Calculated properties

r²SCAN gives the (110) surface of Ir8Cu (I4/mmm) (5.7 Å film) a surface energy of 2.99 J/m2.
r2SCAN+SOC gives neutral He at an interstitial site in Sr<sub>2</sub>AuAg<sub>3</sub>Al<sub>4</sub> (P-4m2) (30-atom host supercell, chemical potentials taken from the elemental phases) (remark: doubtful: it includes the strain energy of another functional's geometry) a formation energy of 1.44 eV.
r2SCAN+D3(BJ) predicts that a sheet of AuI (C2/m) (1 layer) has an electron effective mass of 1.16 m_e.
PBEsol gives the (100) LaAg<sub>2</sub>Al<sub>2</sub> surface (P4/nmm) (8.8-Å-thick slab) a density of states within about 0.2 eV of the Fermi level of 0.608 states/eV per atom.
r²SCAN predicts that a Cr dopant on a Fe site in betaII-lithium iron silicate (1-in-4 replacement) has a net spin moment of the cell of 16 μB and a largest spin moment on one atom of 3.409 μB.
r2SCAN-L predicts that neutral Mo on the Cr site in Mo<sub>3</sub>Cr (Pm-3n) (supercell size: 32 atoms, chemical potential limit: Mo-rich) (remark: doubtful: it includes the strain energy of another functional's geometry) has a formation energy of 0.62 eV.
r²SCAN gives a B dopant on a C site (site 1 of 2) in Ti<sub>4</sub>AlC<sub>3</sub> (P6<sub>3</sub>/mmc) (x_B = 16.7%) a density of states within about 0.4 eV of the Fermi level of 0.359 states/eV per atom.
r2SCAN+D3(BJ) gives NbMoWSSe5 (Cm) a density of states within about 0.4 eV of the Fermi level of 0.341 states/eV per atom and an energy of mixing from NbMo2SSe5 and NbW2SSe5 in the Cm structure of -1.356 meV/atom.
r2SCAN+D3(BJ) predicts that Ba<sub>2</sub>AgB<sub>2</sub>S<sub>6</sub> (C2/m) has a formation energy of -1.26 eV/atom.
HSE06 predicts that the (110) Sr<sub>2</sub>OTe surface (Cmcm) (12.2-Å-thick slab) has a calculated band gap of 2.47 eV.
PBEsol predicts that Cd<sub>3</sub>Zn<sub>2</sub>SeTe<sub>2</sub>S<sub>2</sub> (Pm) has a mean distance from Te to its 4 nearest neighbours of 2.690 Å and a mean distance from S to its 4 nearest neighbours of 2.479 Å.
r2SCAN+D3(BJ) gives an I_Te center (6-fold site) in BaZnTe2O7 (#40) (1 in every 8 substituted) a net spin moment of the cell of 1 μB and a largest spin moment on one atom of 0.184 μB.
r2SCAN+SOC gives an Ag dopant on a Cu site in Mo<sub>6</sub>IrCu (Pm-3) (1-in-4 replacement) a substitution energy of 1.03 eV.
GFN1-xTB (tight binding) gives a neutral S vacancy (site 5 of 5) in Ti<sub>3</sub>S<sub>5</sub>Te (P3m1) (supercell of 36 atoms) a density of states within about 0.4 eV of the Fermi level of 1.730 states/eV per atom.
PBEsol predicts that the (110) Pd<sub>2</sub>Au<sub>2</sub>Cu surface (C2/m) (3.5-Å-thick slab) has a density of states within about 0.2 eV of the Fermi level of 0.688 states/eV per atom.
r²SCAN predicts that the (100) surface of In5As2Sb3 (Imm2) (9.0 Å film) has an electron affinity of 3.82 eV.